Fe₃Ge (Pm3̄n)
functional: SevenNet-l3i5 (machine-learned potential)
ΔE_f: -0.17 eV atom⁻¹

PbSr₃Te₄ (P4/mmm)
functional: SevenNet-0 (machine-learned potential)
ΔE_f: -1.43 eV atom⁻¹

InGa5Al2O12 (P1)
functional: DFT (LDA)
remark: doubtful: it includes the strain energy of another functional's geometry
ΔE_f: -2.36 eV atom⁻¹

ordered Hf₀.₅Ti₀.₅C (Pmmn)
functional: PET-OMAD-S (machine-learned potential)
ΔE_f: -0.92 eV atom⁻¹

Hf2ZrVN4 (P4mm)
functional: DFT-HSE06
remark: not the ground state; doubtful
ΔE_f: -1.71 eV atom⁻¹

RhW₂ (Fd3̄m)
functional: DFT-HSE06
ΔE_f: 0.42 eV atom⁻¹

PtZrHfSe₆ (Cm)
functional: r2SCAN+SOC
remark: doubtful: it includes the strain energy of another functional's geometry
ΔE_f: -1.14 eV atom⁻¹

Si₂CGe (P4̄m2)
functional: DFT-HSE06
remark: doubtful: it includes the strain energy of another functional's geometry
ΔE_f: 0.27 eV atom⁻¹

Ca3AsBr3 (Pm-3m)
functional: PET-OMat-S (machine-learned potential)
ΔE_f: -1.87 eV atom⁻¹

Pt₃SrSi₂ (P6/mmm)
functional: DFT-r2SCAN
ΔE_f: -0.90 eV atom⁻¹

NiRbSbF₆ (P3)
functional: DFT-r2SCAN
ΔE_f: -2.49 eV atom⁻¹

Ga2AlInP4 (Cm)
functional: DFT (LDA)
ΔE_f: -0.24 eV atom⁻¹

Cd4S3Se (P3m1)
functional: PET-MAD-S 1.6 (machine-learned potential)
ΔE_f: -0.81 eV atom⁻¹

PdIrCa (Imma)
functional: DFT-HSE06
remark: doubtful: it includes the strain energy of another functional's geometry
ΔE_f: -0.57 eV atom⁻¹

In₂HgTeSe₃ (Cm)
functional: DFT-r2SCAN
ΔE_f: -0.54 eV atom⁻¹

Cu₂ScCaSi₂ (P3̄m1)
functional: RPA@r2SCAN
ΔE_f: -0.50 eV atom⁻¹

AuBaGe₃ (I4mm)
functional: rev-vdW-DF2
ΔE_f: -0.48 eV atom⁻¹

InTaSeCl₄ (C2)
functional: r2SCAN+SOC
ΔE_f: -1.27 eV atom⁻¹

Al₃GaIn₂Sb₆ (C222)
functional: PET-MAD-S 1.6 (machine-learned potential)
ΔE_f: -0.24 eV atom⁻¹

CoNbSi (P6̄2m)
functional: SCAN
remark: doubtful: it includes the strain energy of another functional's geometry
ΔE_f: -0.59 eV atom⁻¹

NbVRu (I4mm)
functional: DFT-HSE06
ΔE_f: -0.35 eV atom⁻¹

ZnPSeS₂ (C2/m)
functional: r2SCAN+D4
remark: doubtful: it includes the strain energy of another functional's geometry
ΔE_f: -0.52 eV atom⁻¹

AlMoB₄ (Immm)
functional: DFT-HSE06
ΔE_f: -0.24 eV atom⁻¹

In₂Al₅As₄Bi₃ (R3m)
functional: DFT-PBEsol
ΔE_f: -0.11 eV atom⁻¹